| Compound | Symmetry | Case | Functional | Remark | Result |
|---|---|---|---|---|---|
| Mg2Zr2Ti | I4/mmm | (110) surface, 8.5 Å film | SCAN+rVV10 | - | mean density of states in a window of roughly ±0.2 eV centred on EF 1.163 states/eV per atom |
| GaZnCa6 | I4/mmm, no. 139 | neutral zinc vacancy defect, supercell size: 32 atoms | r²SCAN | - | mean density of states in a window of roughly ±0.4 eV centred on EF 0.806 states/eV per atom |
| HgBa2AsSb | P2_1/m, no. 11 | (010) surface, 4.7 Å thick layer | HSE06 | - | computed electronic band gap 1.73 eV |
| Y5Te | P4/mmm, no. 123 | - | HSE06 | - | computed electronic band gap 0.00 eV |
| Ra2TeH2 | - | (101) slab, thickness t ≈ 8 Å (ordered-cell indices), I substitution at the outermost H sites | HSE06 | - | computed smallest direct gap 2.902 eV |
| tavorite-type HFeSO5 | C2/c, no. 15 | neutral oxygen vacancy defect (site 2 of 3), supercell size: 32 atoms | LDA | not the ground state; doubtful: the moment doesn't fit the electron count, so bands are partly filled on this k-mesh | total spin moment per cell 18.32 μB; largest local spin magnetic moment μ_spin 3.761 μB |
| Co2WTi3 | P4/mmm, no. 123 | (110) surface, 8.6 Å thick layer | HSE06 | - | computed electronic band gap 0.00 eV |
| FeNiTe | - | Mn substituting for Fe in a sheet, 1 in 8 | GGA-PBEsol | - | mean density of states in a window of roughly ±0.4 eV centred on EF 0.714 states/eV per atom; spin polarization near the Fermi level -16.38 %; largest local spin magnetic moment μ_spin 2.579 μB |